Simulation summary

With r2SCAN+rVV10, we obtain for the etch step *OH + *OH → *O + H2O(g) (H2O forming from OH and a neighbouring OH; once the site has reacted with 2 HBr) on bare NiO(100) (1.38 nm² cell) (remark: no Hubbard U) a Bader charge of the reacting H atom at the transition state of 0.62 e. Calculations on the reaction Al(Cp)* → Al* + (Cp)* on Al/Cu-terminated η2-CuAl(001) (axes b < c < a) with r2SCAN+rVV10//rev-vdW-DF2 (remark: this method puts whole depositions too far uphill) yield a reaction energy (each species adsorbed separately) of -0.46 eV. With rev-vdW-DF2, we obtain for NH3 adsorbed on Ru(10-15) precovered with 2.2 tmm per nm² (1.35 nm² cell, tmm: trimethylenemethane) (remark: the layer rearranges into a lower form than its reference; the layer has a lower arrangement that the search missed; the search may have missed a lower arrangement of the layer) a net Bader charge on the adsorbate of 0.11 e, a work function change on adsorption of -0.36 eV and a highest harmonic wavenumber of the adsorbate of 3442 cm-1. With r²SCAN, we obtain for an O atom (bonded to 2 In and 2 Ga; 3.98 Å from the defect) at interstitial H (charge -1; as a hydroxyl; nearest metals Ga at 2.3 Å, In at 2.6 Å, In at 2.7 Å, Ga at 2.7 Å and Ga at 2.7 Å) in a-InGaO (In:Ga = 1:1) (remark: such values missed their lab check; a learned potential made the glass; metals trap two of the electrons, and in HSE06 such forms are almost never as stable as charge +1; includes a lasting rearrangement of the glass) a quadrupole coupling C_Q of ¹⁷O of -1.83 MHz and a field-gradient asymmetry η of 0.89. With HSE06-D3(BJ)//r2SCAN+rVV10, we obtain for the etch step (*Si)(*SiH)2Si• + HCl(g) → (*Si)(*SiH)2SiCl + H(g) (the dangling bond taking Cl from HCl) on Si(110), with one H on each top Si atom (1.25 nm² cell) (remark: not checked against measurements) an adsorption energy before reaction (negative if bound) of -0.26 eV and a reaction energy (from the separated reactants to the separated products) of 0.29 eV. Calculations on an As dangling bond (back-bonded to two Ga) near the Al2O3/As-terminated GaAs(001) interface (0.7 Å into the GaAs from interface 1, the upper As-terminated (001) face of GaAs against Al2O3, total charge +1, reaction: As-H + H in a bond of the channel → bare As + H2) with r2SCAN + harmonic transition-state theory (remark: one path at one site in one model; the bonds that change differ from those named; only one step of a longer route, starting from an intermediate; a lower spin state wasn't relaxed; only H's modes are counted, with one too many at the saddle; no tunnelling; not checked against measurements) yield a kinetic isotope effect on the reverse rate, hydrogen over deuterium (at 125 °C) of 2.4 and a kinetic isotope effect on the reverse rate, hydrogen over deuterium (at 400 °C) of 1.8. With rev-vdW-DF2//r2SCAN+rVV10, we obtain for NH2 on Cl-functionalized α-cristobalite SiO2(101) (4.9 Cl per nm²) (molecularly adsorbed at 0.61 per nm²) (remark: not checked against measurements; at best metastable, as a reacted form is lower in r2SCAN+rVV10) an adsorption energy (negative if bound) of -0.44 eV. With transition-state theory on PBEsol with r2SCAN+rVV10's prefactor, we obtain for a single Ti adatom at an A step (with a square microfacet) of Re(0001) (remark: the same calculation in r2SCAN+rVV10 missed its lab check on barriers) a rate per path of descending the step by a hop (25 °C) of 3.5 s⁻¹, a rate per path of descending the step by a hop (100 °C) of 870 s⁻¹, a rate per path of descending the step by a hop (250 °C) of 470000 s⁻¹ and a rate per path of descending the step by a hop (400 °C) of 1.5e+07 s⁻¹. With HSE06+D3(BJ)//r2SCAN+rVV10, we obtain for an adsorbed Fe monomer on the clean (0001) surface of beta-Si3N4 (without surface reaction) (remark: the same calculation in r2SCAN+rVV10 missed its lab check; the surface is metastable, as it has a lower form) a binding energy against the free atom (positive if bound) of 4.36 eV. Calculations on an ordered monolayer of the thiol C2H6S (R-SH → RS* + H*, R = ethyl, H* on a surface anion) on clean rutile TiO2(110) with rev-vdW-DF2 (remark: not checked against measurements; sensitive to the slab's thickness; a small difference, which magnifies errors; at one density or more, not every molecule is bonded to the surface; at one density or more, protons moved, so the layer isn't quite the equation's product) yield a reaction energy per added molecule (on going from 3.49 to 5.23 per nm², negative if favourable) of -0.2 eV. Calculations on Sc on Al's site next to a vacancy of Al in wurtzite AlN [P63mc] (net spin 1 μB at charge -2 and 0 μB at charge -3, in a metastable form at charge -2) with HSE06 (remark: the carrier changes its orbital on the way; such barriers missed their lab check, and real ones can be far lower) yield a classical capture barrier from the configuration-coordinate curves (electron capture at charge -2) of 1.25 eV, a Marcus capture barrier (electron capture at charge -2) of 1.38 eV and a Marcus capture barrier (hole capture at charge -3) of 1.25 eV. Calculations on a nearest-neighbor Mn_Ga–N_i pair in hexagonal gallium(III) nitride (ground-state structure at each charge state q) with HSE06 (remark: not checked against measurements) yield a lowest principal value of the elastic dipole (positive if it expands the crystal) (charge +1, Fermi level at the valence band top) of 4.9 eV, a middle principal value of the elastic dipole (positive if it expands the crystal) (charge +1, Fermi level at the valence band top) of 14.0 eV and a highest principal value of the elastic dipole (positive if it expands the crystal) (charge +1, Fermi level at the valence band top) of 20.9 eV. With LAK on r2SCAN geometries, we obtain for an O atom (bonded to 4 Zn; 3.18 Å from the defect) at interstitial H (charge -1; as H on metal; nearest metals Zn at 1.8 Å, Zn at 1.8 Å, Zn at 2.6 Å, Zn at 2.8 Å and Zn at 2.8 Å) in a-GaZnO (Ga:Zn = 1:5) (remark: such values missed their lab check; a learned potential made the glass; usually not the lowest form at this charge) a quadrupole coupling C_Q of ¹⁷O of 2.14 MHz. Calculations on Ti on Hf's site next to Y on Hf's site in monoclinic HfO2 [P21/c] (in its lowest form at each charge) with r²SCAN (remark: the pair may not be bound; the supercell may bias an open shell's anisotropy; not checked against measurements) yield a slope of the formation energy with tensile biaxial strain in the (001) plane (charge -2, Fermi level at the valence band top) of -138 meV/% and a slope of the formation energy with tensile strain under uniaxial stress along [100] (charge -2, Fermi level at the valence band top) of -110 meV/%. With LDA, we obtain for wurtzite-type Al0.67Sc0.33N with magnesium substituted on 2.08% and silicon on 2.08% of the cation sites (fully relaxed Al30Sc16SiMgN48 supercell, one special quasi-random structure) (remark: the same calculation in r2SCAN+rVV10 missed its lab check) an electromechanical coupling kt² of 26.2 %. With ωB97M-V//r2SCAN+rVV10, we obtain for SiH2Cl2 on hydroxyl-covered α-Al2O3 (0001) with μ1-OH and bridging OH densities of 5.1 and 5.1 nm⁻², respectively (coverage 0.73 per nm², reacted: split into SiOH3Cl (with OH from the surface, unbound) and Cl (on Al), 1 Si-Cl bond opened) (remark: not checked against measurements; other products may be lower) a reactive adsorption energy from the gas (negative if exothermic) of -1.23 eV. With HSE06 + transition-state theory with r2SCAN prefactors, we obtain for H interstitial in amorphous In-Ge-O (In:Ge = 5:1) (average of all samples) (remark: a learned potential made the glass; the activation energy is too high, to judge by measurements on In-Ga-Zn oxides) a log10 of the defect's diffusivity in cm²/s (at 100 °C, Fermi level at the conduction band minimum, with trapping at charge -1) of -16.7, a log10 of the defect's diffusivity in cm²/s (at 200 °C, Fermi level at the conduction band minimum, with trapping at charge -1) of -13.5, a log10 of the defect's diffusivity in cm²/s (at 300 °C, Fermi level at the conduction band minimum, with trapping at charge -1) of -11.5 and a log10 of the defect's diffusivity in cm²/s (at 400 °C, Fermi level at the conduction band minimum, with trapping at charge -1) of -10.1. Calculations on the etch step (*Ge)2(*GeH)Si(OH) + HF(g) → (*Ge)2SiF(OH) + *GeH2 (HF breaking the Si-Ge dimer bond) on Si0.5Ge0.5(100), with OH on each dimer's Si and H on its Ge, on alternate sides of the row (at the Si that starts bonded to O at 1.66, Ge at 2.39, Ge at 2.39 and Ge at 2.46 Å, whose 2.46 Å bond breaks, 1.22 nm² cell) with transition-state theory on RPBE//r2SCAN+rVV10 (remark: r2SCAN+rVV10 missed its lab check on barriers; one random arrangement of the alloy) yield a log10 of the rate of crossing the barrier in s⁻¹ (from the gas at 1 Torr, per free site, 25 °C) of -18.1, a log10 of the rate of crossing the barrier in s⁻¹ (from the gas at 1 Torr, per free site, 250 °C) of -9.1, a log10 of the rate of crossing the barrier in s⁻¹ (from the gas at 1 Torr, per free site, 600 °C) of -4.2, a log10 of the rate constant of crossing the barrier in s⁻¹ (from the adsorbed state, 25 °C) of -12.7, a log10 of the rate constant of crossing the barrier in s⁻¹ (from the adsorbed state, 250 °C) of -1.5 and a log10 of the rate constant of crossing the barrier in s⁻¹ (from the adsorbed state, 600 °C) of 4.5. Calculations on RuCl2(CO)3* → RuCl2(CO)2* + CO* on RuAl(100) with Al termination and a CH3CH(CH2)CH3 precoverage of 1.9 per nm² (in-plane cell area 1.07 nm²) with harmonic transition-state theory on rev-vdW-DF2 (remark: this method missed its lab check on clean surfaces' barriers; may be too fast, as any rise to the separated fragments isn't counted) yield a log10 of the reaction probability per collision from the gas (300 °C, if the layer doesn't block it) of 0.0. Calculations on the band of the skeletal bend at CH bonded to two C and Pt (mixed with the skeletal bend at Pt bonded to eight C; bend of CH bonded to two C and Pt; one mode per cell) at the reacting site after the step Pt(MeCp)Me3 → C9H15Pt* + H* (Pt(MeCp)Me3 dissociates at a C-H bond of the ring's methyl) on Ir(111) (clean) (in-plane cell area of 1.0 nm²) with r2SCAN+rVV10 (remark: not checked against measurements; the product may have lower forms) yield an infrared intensity (per cell, field normal to the surface) of 0.3 km/mol. With r2SCAN+rVV10//rev-vdW-DF2, we obtain for solid Re(C6H5O)(CO)3 (C6H5O has SMILES [O-]C=C1C=CC=C1) (molecular crystal, space group P21/c, Z = 4 in the primitive cell) (remark: the same calculation in rev-vdW-DF2 missed its lab check on differences between like compounds; melting and decomposition are ignored) a log10 of the vapor pressure in Pa (25 °C) of -3.1, a log10 of the vapor pressure in Pa (50 °C) of -1.6, a log10 of the vapor pressure in Pa (100 °C) of 0.8, a log10 of the vapor pressure in Pa (150 °C) of 2.6 and a sublimation temperature at a vapor pressure of 1 Torr of 408 K. Calculations on Ag_Ga in ZB gallium(III) arsenide (ground-state structure at each charge state q) with HSE06 yield a transition level above the valence band top at a hydrostatic volume change of -1.5% (-1/-2) of 0.561 eV, a transition level above the valence band top at a hydrostatic volume change of +1.5% (-1/-2) of 0.538 eV, a transition level above the valence band top at -2% biaxial strain in the (001) plane in the most favourable orientation (-1/-2) of 0.552 eV, a transition level above the valence band top at +2% biaxial strain in the (001) plane in the most favourable orientation (-1/-2) of 0.492 eV, a transition level above the valence band top at -1% strain under uniaxial stress along [110] in the most favourable orientation (-1/-2) of 0.545 eV and a transition level above the valence band top at +1% strain under uniaxial stress along [110] in the most favourable orientation (-1/-2) of 0.535 eV. Calculations on CoCl* on Si-terminated CoSi2(111) precovered by N(CH3)2* at 3.6 nm⁻² (in-plane cell area 1.12 nm²) with optB88-vdW//rev-vdW-DF2 (remark: the same calculation in rev-vdW-DF2 missed its lab check on clean surfaces) yield a formation energy (against Co(s), HCl(g) and H2(g)) of -1.58 eV and a change in adsorption energy from the clean surface (positive if weaker) of -0.40 eV. Calculations on carbon substituting for oxygen together with added hydrogen near the amorphous Al2O3/amorphous In3GaZn2O8 interface (a-In3GaZn2O8 side of interface 1, d = 5.3 Å) with HISS (remark: one site in one model; includes a wider rearrangement of the stack; an unsure charge correction; the passivant doesn't stay bonded at the defect; its depth differs with its charge; not checked against measurements) yield a binding energy (positive if bound) relative to a free H atom (Fermi level at the VBM of amorphous In3GaZn2O8) of 5.94 eV, a binding energy (positive if bound) relative to a free H atom (Fermi level at mid-gap of amorphous In3GaZn2O8) of 4.35 eV and a binding energy (positive if bound) relative to a free H atom (Fermi level at the CBM of amorphous In3GaZn2O8) of 3.39 eV. Calculations on one impact of a neutral 25 eV Xe atom on bare TiN(100) surface (normal incidence, aimed 0.1 Å from the highest Ti atom, along a line passing 0.10 Å from Ti 0.2 Å below the top and 0.10 Å from N 2.2 Å below the top, slab at 0 K, depths measured down from the host's highest atom, negative above it) with r2SCAN molecular dynamics (remark: one trajectory, not a mean) yield a kinetic energy of the projectile (at 61.8 fs) of 3.04 eV, a kinetic energy of the projectile (at 102.6 fs) of 0.75 eV, a kinetic energy of the projectile (at 157.2 fs) of 6.31 eV, a kinetic energy of the projectile (at 177 fs) of 7.26 eV, a kinetic energy of the projectile (at 196.6 fs) of 7.42 eV and a kinetic energy of the projectile (at 234.9 fs) of 7.32 eV. Calculations on an In atom (bonded to 6 O; 2.77 Å from the defect) at interstitial H (charge -1; as a hydroxyl; nearest metals Ga at 2.3 Å, Ga at 2.4 Å, In at 2.6 Å, In at 2.8 Å and Ga at 3.0 Å) in a-InGaO (In:Ga = 2:1) with r²SCAN (remark: such values missed their lab check, which had only other elements; a learned potential made the glass; it may ionize in a larger cell; metals trap two of the electrons, and in HSE06 such forms are almost never as stable as charge +1; includes a lasting rearrangement of the glass) yield a quadrupole coupling C_Q of ¹¹⁵In of -212 MHz and a field-gradient asymmetry η of 0.69. With r2SCAN-D4/SMD//B3LYP-D4, we obtain for H3O⁺-assisted acid hydrolysis of the Ge-Ge σ bond in GeH2(OH)-GeH3 in water (cluster model of germanium) (direct reaction in 1 M etchant without forming an adduct, 3 extra explicit solvent waters) (remark: this method missed its lab check; probably too high, as the hydronium must stay beside the bond; ωB97M-V's barriers for Ge and SiGe are far above those from measured etch rates) a Gibbs energy barrier at 25 °C (largest rise from the reactants or any minimum reached first) of 173.4 kJ/mol and a log10 of the Eyring rate per bond in s⁻¹ (25 °C, 1 mol/L of etchant) of -17.6. Calculations on the second transition state of Al-P bond breaking during aqueous etching of AlP with H3PO4 (modeled by the Al(OH)2(H2O)-PH2 cluster) (3 further explicit waters, etchant at 1 mol/L, a path on which the metal first binds the new group; at this point: 3 H transfers) with ωB97M-V/SMD//B3LYP-D4 yield a Al-P Wiberg bond order (bond to the leaving group) of 0.81, an intrinsic atomic orbital charge on the central Al of 1.30 e and an intrinsic atomic orbital charge on the leaving P of -0.37 e. With DD-PBE0 on HSE06 geometries, we obtain for a nearest-neighbor S_C–V_C pair in diamond (carbon) (charge -1, spin 1/2, about D3d symmetry, nucleus: C with 4 C at 1.52 to 1.55 Å, 2.67 Å from the atom with the most spin, mean of 12 alike) an isotropic ¹³C hyperfine coupling a of -3.89 MHz, an axial ¹³C hyperfine coupling b (A∥ = a + 2b) of 0.35 MHz and a net spin on the atom (in its Voronoi cell) of 0.000 electrons. Calculations on the reaction ZrCp(NMe2)3 → Zr(C5H5)(NMe2)2* + NMe2* (dissociative adsorption) on clean buckled-dimer Ge(100)-p(2×2) (A = 1.28 nm² per surface cell) with RPBE//r2SCAN+rVV10 (remark: r2SCAN+rVV10 missed its lab check on barriers; a higher saddle may lie on the way; the saddle covers only a later part of the step; the saddle covers only part of the step) yield a reverse barrier of 0.23 eV. With HSE06 + one-dimensional multiphonon theory, we obtain for Ca on Ga's site next to a vacancy of O in beta-Ga2O3 [C2/m] (on the O site with 3 Ga neighbours at a mean 1.91 Å and the Ga site with 6 O neighbours at a mean 2.00 Å, net spin 1 μB at charge 0 and 0 μB at charge -1, in a metastable form at charge -1) (remark: one charge is never the lowest (negative U); the host also self-traps holes; other routes probably dominate; such values missed their lab check badly, and real capture can be far faster) a direct multiphonon capture cross-section at 300 K (hole capture at charge -1) of 1.2e-20 cm², a direct multiphonon capture cross-section at 150 K (hole capture at charge -1) of 6.2e-22 cm², a direct multiphonon capture cross-section at 450 K (hole capture at charge -1) of 1.6e-19 cm², a direct multiphonon capture coefficient at 300 K (hole capture at charge -1) of 7.5e-14 cm³/s and an activation energy of the capture cross-section near 300 K (hole capture at charge -1) of 0.15 eV. Calculations on an O atom (bonded to 4 In; 3.27 Å from the defect) at interstitial H (charge -1; as a hydroxyl; nearest metals In at 2.6 Å, In at 2.7 Å, In at 2.7 Å, In at 2.9 Å and In at 2.9 Å) in In2O3 in the amorphous phase with r²SCAN (remark: not checked against measurements; a learned potential made the glass; metals trap two of the electrons, and in HSE06 such forms are almost never as stable as charge +1; includes a lasting rearrangement of the glass; without the cell's charged background, about 0.2 eV higher per unit of positive charge; with the core hole its sign may differ) yield an initial-state O 1s binding-energy shift (relative to its element's mean in the defect-free film) of -0.01 eV and an initial-state O 1s binding-energy shift (relative to the same atom without the defect) of 0.07 eV.